According to r2SCAN, with independent particles, Ti3MnCo4 [Im-3m] has a k_film(193 nm) of 2.17, a film refractive index at 193 nm of 0.76 and a layer thickness d (OD = 3, λ = 193 nm) of 53 nm.
According to r2SCAN+rVV10, with independent particles, Ti2MoZn [P4/mmm, no. 123] has a k_film(193 nm) of 2.46, a film refractive index at 193 nm of 1.25 and a layer thickness d (OD = 3, λ = 193 nm) of 45 nm.
According to r2SCAN, with independent particles, ZnBiAs [P1] has a k_film(193 nm) of 2.10 and a film refractive index at 193 nm of 0.89.
At the r2SCAN+U with the gap of HSE06, with independent particles level, Cu3NiO(PO4)2 [P2_1/c, no. 14] shows a k_film(193 nm) of 0.27 and a film refractive index at 193 nm of 1.80.
According to r2SCAN, with independent particles, Sc2BiO [P4/nmm, no. 129] has a k_film(193 nm) of 1.92 and a film refractive index at 193 nm of 1.38.
According to r2SCAN, with independent particles, Zr4CuZn [P4/mcc, no. 124] has a k_film(193 nm) of 1.67 and a film refractive index at 193 nm of 1.09.
According to r2SCAN, with independent particles, D03 Fe3Al has a k_film(193 nm) of 1.69, a film refractive index at 193 nm of 1.65 and a layer thickness d (OD = 3, λ = 193 nm) of 64 nm.
At the r2SCAN+rVV10, with independent particles level, Bi2InSe4 [R-3m] shows a k_film(193 nm) of 1.48 and a film refractive index at 193 nm of 0.93.
According to r2SCAN+rVV10, with independent particles, CsHg3Bi [Cmcm, no. 63] has a k_film(193 nm) of 1.33, a film refractive index at 193 nm of 0.81 and a layer thickness d (OD = 3, λ = 193 nm) of 86 nm.
According to r2SCAN+rVV10, with independent particles, Ba2NiGa [Amm2, no. 38] has a k_film(193 nm) of 1.26 and a film refractive index at 193 nm of 1.00.
At the r2SCAN, with independent particles level, WMoB [Fmmm, no. 69] shows a k_film(193 nm) of 2.64, a film refractive index at 193 nm of 2.12 and a layer thickness d (OD = 3, λ = 193 nm) of 40 nm.
At the r2SCAN with the gap of HSE06, with independent particles level, Ba2CuO2I [P2_1/m, no. 11] shows a k_film(193 nm) of 0.48 and a film refractive index at 193 nm of 2.23.
At the r2SCAN with the gap of HSE06, with independent particles level, In3GaP4 [P-43m, no. 215] shows a k_film(193 nm) of 2.88 and a film refractive index at 193 nm of 1.97.
At the r2SCAN, with independent particles level, LiPu4Ir3 [I4/mcm, no. 140] shows a k_film(193 nm) of 2.26 and a film refractive index at 193 nm of 1.16.
At the r2SCAN, with independent particles level, Mg2ZnAl3 [R-3m, no. 166] shows a k_film(193 nm) of 1.97, a film refractive index at 193 nm of 0.22 and a layer thickness d (OD = 3, λ = 193 nm) of 62 nm.
According to r2SCAN+rVV10, with independent particles, PmMgIn2 [Fm-3m, no. 225] has a k_film(193 nm) of 1.69, a film refractive index at 193 nm of 0.68 and a layer thickness d (OD = 3, λ = 193 nm) of 69 nm.